{"formula": "3R-NbS2", "sg": "R3m", "xc": "r2SCAN+D3(BJ)", "theoretical energy gap [eV]": 0.0, "measured": "NbS2 (phase not stated): band gap 0 eV (a metal, no gap)"}
{"formula": "Cr3Al", "sg": "Pm-3n", "xc": "HSE06 hybrid DFT", "mean density of states in a window of roughly ±0.4 eV centred on E_F [states/eV per atom]": 0.504}
{"formula": "M'-GdTaO4", "case": "(010) face, slab thickness = 5.5 Å", "xc": "HSE06 hybrid DFT", "remark": "doubtful: the k-points may have missed a band edge, or a crossing of bands", "theoretical energy gap [eV]": 6.1}
{"formula": "In2GaAlSb4", "sg": "P-4m2", "case": "neutral Sb vacancy (VSb) (next to 2 Ga and 2 In), 32-atom simulation cell, with respect to the elemental phases", "xc": "WC", "remark": "doubtful: it includes the strain energy of another functional's geometry", "ΔE_f [eV]": 2.2}
{"formula": "ThCuPO", "sg": "P4/nmm", "xc": "SevenNet-l3i5 (machine-learned potential)", "E_form [eV per atom]": -2.0}
{"formula": "SnGe3", "sg": "Pmm2", "case": "(110) face, film thickness: 3.5 Å, termination: H", "xc": "HSE06 hybrid DFT", "theoretical energy gap [eV]": 3.3}
{"formula": "Hf4ZrS10", "sg": "P-3m1", "case": "substitutional Nb on the Hf site (NbHf) (site 1 of 2), 1 of 12 replaced", "xc": "DD-r2SCANH", "theoretical electronic gap between occupied and empty levels [eV]": 0.000}
{"formula": "BaAg2SiS2Te2", "sg": "C2", "case": "(100) face, slab thickness = 7.1 Å", "xc": "HSE12s", "remark": "doubtful: it includes the strain energy of another functional's geometry", "E_surf [J m-2]": 0.2}
{"formula": "InGa4AlAs3N3", "sg": "P1", "xc": "GGA-PBEsol", "mean atomic volume [Å^3/atom]": 17}
{"formula": "RbIn5S8", "sg": "C2/m", "case": "substitutional As on the S site (AsS) (site 4 of 4), 1 of 16 replaced", "xc": "r2SCAN+rVV10", "theoretical electronic gap between occupied and empty levels [eV]": 0.603}
{"formula": "Y5NiAu4", "sg": "P4/mmm", "case": "(101) face, slab thickness = 6.9 Å", "xc": "HISS", "mean density of states in a window of roughly ±0.2 eV centred on E_F [states/eV per atom]": 0.516}
{"formula": "TiTa4Nb5", "sg": "P4/mmm", "case": "(101) face, slab thickness = 9.6 Å", "xc": "HSE06 hybrid DFT", "remark": "doubtful: it includes the strain energy of another functional's geometry", "E_surf [J m-2]": 2.4}
{"formula": "Zn3NiO4", "sg": "Cmmm", "xc": "HSE06 hybrid DFT", "remark": "not the ground state", "compression modulus [GPa]": 194}
{"formula": "La4SbTe7", "sg": "P-4m2", "case": "P substituting for Te (site 2 of 5), 1 in 14", "xc": "HSE06 hybrid DFT", "mean density of states in a window of roughly ±0.4 eV centred on E_F [states/eV per atom]": 0.151}
{"formula": "Hf5TiC2N4", "sg": "P-3m1", "case": "neutral antisite Ti on the Hf sublattice (TiHf) (site 2 of 3), 36-atom simulation cell, with respect to the elemental phases", "xc": "r2SCAN+SOC", "ΔE_f [eV]": 0.1}
{"formula": "In2Ga3AlAs6", "sg": "P-4m2", "case": "Sn substituting for Ga (site 2 of 2), 1 in 6", "xc": "SCAN+rVV10", "theoretical electronic gap between occupied and empty levels [eV]": 0.000}